DFT results

| Formula | Space group | System | Method | Remark | Result |
|---|---|---|---|---|---|
| kesterite-type Cu<sub>2</sub>ZnSnSe<sub>4</sub> | - | - | vdW-DF-cx | doubtful: the k-points may have missed a band edge, or a crossing of bands | calculated HOMO-LUMO gap 0.042 eV |
| Hg<sub>2</sub>ZnSTe<sub>2</sub> | Cm, #8 | arsenic atom occupying a tellurium lattice site (AsTe) (site 2 of 4), 12.5% As-doped | PBEsol | - | calculated HOMO-LUMO gap 0.000 eV |
| β-WSi<sub>2</sub> | - | thallium atom occupying a silicon lattice site (TlSi), 1-in-18 replacement | HSE06 | - | calculated HOMO-LUMO gap 0.000 eV |
| K2PdF4 | P4/mmm | - | PBEsol | - | calculated HOMO-LUMO gap 1.429 eV |
| La2BiSbTe2 | P-4m2 | - | PBEsol | - | calculated HOMO-LUMO gap 0.000 eV |
| Cs<sub>3</sub>FeBr<sub>5</sub> | I4/mcm, #140 | gallium atom occupying an iron lattice site (GaFe), 1-in-4 replacement | HSE06 | - | calculated HOMO-LUMO gap 1.123 eV; net spin magnetisation per cell 13 Bohr magnetons; largest local spin magnetic moment μ<sub>spin</sub> 3.622 Bohr magnetons |
| YAlN2 | Pna21 | Pb substituting for Y, 1 in 8 | DD-r2SCANH | - | calculated HOMO-LUMO gap 1.450 eV; net spin magnetisation per cell 1 Bohr magnetons; largest local spin magnetic moment μ<sub>spin</sub> 0.273 Bohr magnetons |
| Mg<sub>2</sub>SiO<sub>4</sub> | I-42d, #122 | nitrogen atom occupying an oxygen lattice site (NO), 1-in-24 replacement | AM05 | - | calculated HOMO-LUMO gap 0.981 eV |
| RbKCd$_2$As$_2$ | P$\bar{3}$m1, no. 164 | neutral K on the Rb site, periodic cell with 24 atoms | rSCAN | - | calculated HOMO-LUMO gap 0.135 eV |
| Cd<sub>2</sub>Hg<sub>4</sub>Se<sub>3</sub>Te<sub>3</sub> | Cm, #8 | - | r2SCAN+D3(BJ) | - | calculated HOMO-LUMO gap 0.026 eV |
| In3GaAs4 | Pm | neutral As interstitial, 32-atom cell | PBEsol | - | calculated HOMO-LUMO gap 0.000 eV |
| LiNbFeSn | F-43m | Co substituting for Fe, 1 in 8 | DD-RSH-CAM | doubtful: the moment doesn't fit the electron count, so bands are partly filled on this k-mesh | calculated HOMO-LUMO gap 0.000 eV; net spin magnetisation per cell 5.501 Bohr magnetons; largest local spin magnetic moment μ<sub>spin</sub> 3.230 Bohr magnetons |
| Tl<sub>2</sub>PdBr<sub>4</sub> | P4/mmm, #123 | neutral bromine vacancy (VBr), 28 atoms per supercell | DSH | - | calculated HOMO-LUMO gap 2.780 eV; net spin magnetisation per cell 1 Bohr magnetons; largest local spin magnetic moment μ<sub>spin</sub> 0.764 Bohr magnetons |
| wurtz-stannite MgCu<sub>2</sub>SiSe<sub>4</sub> | - | lead atom occupying a silicon lattice site (PbSi), 1-in-4 replacement | PBEsol | - | calculated HOMO-LUMO gap 0.206 eV |
| In<sub>3</sub>Al<sub>2</sub>NP<sub>4</sub> | Cm, #8 | oxygen atom occupying a phosphorus lattice site (OP) (next to 1 Al and 3 In), 1-in-12 replacement | HSE06 | - | calculated HOMO-LUMO gap 0.000 eV |
| AgCuHgGeSe<sub>4</sub> | I-4, #82 | gallium atom occupying a mercury lattice site (GaHg), 1-in-4 replacement | r2SCAN | - | calculated HOMO-LUMO gap 0.000 eV |
| AuTlS<sub>2</sub> | P4/mbm, #127 | silver atom occupying a gold lattice site (AgAu), 1-in-8 replacement | r2SCAN+rVV10 | - | calculated HOMO-LUMO gap 0.000 eV |
| BaSi2-type SrGe<sub>2</sub> | - | lanthanum atom occupying a strontium lattice site (LaSr) (9-fold site), 1-in-8 replacement | r2SCAN+D3(BJ)-ATM+SOC | - | calculated HOMO-LUMO gap 0.000 eV |
| Ba<sub>3</sub>Al<sub>2</sub>Sn<sub>3</sub> | P2<sub>1</sub>/m, #11 | - | SG4 | - | calculated HOMO-LUMO gap 0.000 eV |
| Ga3AlP4 | P-1 | neutral P vacancy (site 1 of 4), 32-atom cell | BEEF-vdW | - | calculated HOMO-LUMO gap 0.000 eV |
| InGaAl4P6 | P3m1 | neutral P vacancy (site 4 of 6), 48-atom cell | r2SCAN | doubtful: the moment doesn't fit the electron count, so bands are partly filled on this k-mesh | calculated HOMO-LUMO gap 0.000 eV |
| LaPS | Pnma, #62 | - | PBEsol+D3 | - | calculated HOMO-LUMO gap 0.150 eV |
| CdHg<sub>3</sub>ZnSe<sub>5</sub> | Imm2, #44 | bismuth atom occupying a selenium lattice site (BiSe) (site 4 of 5), 1-in-15 replacement | PBEsol | - | calculated HOMO-LUMO gap 0.000 eV |
| UPd2S4 | C2/c | - | HSE12s | - | calculated HOMO-LUMO gap 1.618 eV; largest local spin magnetic moment μ<sub>spin</sub> 1.895 Bohr magnetons |
| In<sub>3</sub>GaP<sub>2</sub>Sb<sub>2</sub> | P3m1, #156 | - | r2SCAN | - | calculated HOMO-LUMO gap 0.000 eV |
| CaZnPH | P6<sub>3</sub>mc, #186 | neutral hydrogen vacancy (VH), 32 atoms per supercell | HSE06 | - | calculated HOMO-LUMO gap 0.497 eV; net spin magnetisation per cell 1 Bohr magnetons; largest local spin magnetic moment μ<sub>spin</sub> 0.113 Bohr magnetons |
| CuSi2P3 | Cm | - | PBEsol | - | calculated HOMO-LUMO gap 0.000 eV |
| YZnGeN<sub>3</sub> | Cc, #9 | neutral zinc vacancy (VZn), 36 atoms per supercell | DD-r2SCANH | - | calculated HOMO-LUMO gap 2.017 eV; net spin magnetisation per cell 2 Bohr magnetons; largest local spin magnetic moment μ<sub>spin</sub> 0.659 Bohr magnetons |
| Ga7PAs2Sb4 | Cm | - | r2SCAN | - | calculated HOMO-LUMO gap 0.000 eV |
| wurtzite GaAs | P6<sub>3</sub>mc, #186 | tellurium atom occupying a gallium lattice site (TeGa), 1-in-18 replacement | r2SCAN+D3(BJ) | - | calculated HOMO-LUMO gap 0.000 eV |
| rhombohedral LaGaO<sub>3</sub> | - | hydrogen atom occupying an oxygen lattice site (HO), 1-in-18 replacement | HSE06 | - | calculated HOMO-LUMO gap 0.000 eV |
| KH<sub>3</sub>Cu<sub>2</sub>S<sub>2</sub>O<sub>10</sub> | C2/m, #12 | - | HSE06 | - | calculated HOMO-LUMO gap 3.811 eV; largest local spin magnetic moment μ<sub>spin</sub> 0.797 Bohr magnetons |